Q: What does transition-state theory on optB88-vdW//r2SCAN+rVV10 (no better than guessing on published processes) give for the initial uptake of HfCl4 with no inhibitor on bare NiSi(010), in the setting Pnma, whose b is the shortest axis versus amorphous SiO2 with 4.1 OH per nm² (partial pressure of the precursor: 10 Pa) (remark: r2SCAN+rVV10 missed its lab check on sticking probabilities; first steps on ideal surfaces, not a film's selectivity; one patch of a glass that a learned potential made; the limits are for a further step that takes 1 s or no time; the slab has a lower form; this approach missed its lab check on selectivity; uptake on NiSi(010) may be too high)?
A: The log₁₀ of uptake rate on NiSi(010) over SiO$_2$ (lower limit, 150 °C) is -3.2, the log₁₀ of uptake rate on NiSi(010) over SiO$_2$ (lower limit, 250 °C) is -5.9, the log₁₀ of uptake rate on NiSi(010) over SiO$_2$ (lower limit, 350 °C) is -7.6, the upper-bound log10 uptake-rate ratio NiSi(010)/SiO$_2$ at 150 °C is 0.0, the upper-bound log10 uptake-rate ratio NiSi(010)/SiO$_2$ at 250 °C is 0.0 and the upper-bound log10 uptake-rate ratio NiSi(010)/SiO$_2$ at 350 °C is 0.1.